Simulation summary

With PBEsol, we obtain for Si7C in Pmm2 (-2.4% [010] uniaxial strain) a ΔE vs. the undeformed cell of 6.010 meV atom⁻¹ and an applied uniaxial stress (σ > 0 for tension) of -4.735 GPa.

Calculations on Ga3AlBP5 in R3m (-1.5% [11-20] uniaxial strain) with PBEsol yield a ΔE vs. the undeformed cell of 1.848 meV atom⁻¹ and an applied uniaxial stress (σ > 0 for tension) of -2.156 GPa.

With MACE-MPA-0 (machine-learned potential), we obtain for SrCaN4 in C2 (+1% [010] uniaxial strain) a ΔE vs. the undeformed cell of 0.216 meV atom⁻¹ and an applied uniaxial stress (σ > 0 for tension) of 0.438 GPa.

Calculations on Ga2AlBN4 in P-42m ((001) biaxial strain, ε = +1.5%) with r2SCAN yield a ΔE vs. the undeformed cell of 4.740 meV atom⁻¹ and a mean in-plane normal stress in the tension-positive convention of 5.377 GPa.

Calculations on MgCdSi2As4 in I-4 (-2.4% uniaxial strain along [110]) with r2SCAN yield a ΔE vs. the undeformed cell of 3.667 meV atom⁻¹ and an applied uniaxial stress (σ > 0 for tension) of -2.088 GPa.

With MACE-MPA-0 (machine-learned potential), we obtain for HfGeO4 in Cmmm (+3% biaxial strain in the (001) plane, other dimensions held) a ΔE vs. the undeformed cell of 23.35 meV atom⁻¹ and a mean in-plane normal stress in the tension-positive convention of 10.30 GPa.

With MACE-MPA-0 (machine-learned potential), we obtain for TiAlO3 in R-3 ((0001) biaxial strain, ε = -0.5%) a ΔE vs. the undeformed cell of 0.610 meV atom⁻¹ and a mean in-plane normal stress in the tension-positive convention of -2.035 GPa.

Calculations on Rb3NbSeTe3 in R3m ((0001) biaxial strain, ε = -1.2%) with r2SCAN yield a ΔE vs. the undeformed cell of 0.827 meV atom⁻¹ and a mean in-plane normal stress in the tension-positive convention of -0.257 GPa.

Calculations on CoPdAg2In in P3m1 (+2.4% biaxial (0001) strain at constant perpendicular cell length) with MACE-MPA-0 (machine-learned potential) yield a ΔE vs. the undeformed cell of 12.47 meV atom⁻¹ and a mean in-plane normal stress in the tension-positive convention of 4.212 GPa.

Calculations on altaite (PbTe) (+1.5% [110] uniaxial strain) with r²SCAN+SOC yield a ΔE vs. the undeformed cell of 1.123 meV atom⁻¹ and an applied uniaxial stress (σ > 0 for tension) of 0.669 GPa.

With PET-OMAD-S+D3(BJ) (machine-learned potential), we obtain for chalcopyrite CuBSe2 in I-42d (-3% [001] uniaxial strain) a ΔE vs. the undeformed cell of 3.528 meV atom⁻¹ and an applied uniaxial stress (σ > 0 for tension) of -2.308 GPa.

Calculations on 3R graphite (C) (applied [1-100]–[11-20] shear of +1.12%) with optB88-vdW yield a ΔE vs. the undeformed cell of 1.516 meV atom⁻¹ and a tangential stress of 4.948 GPa.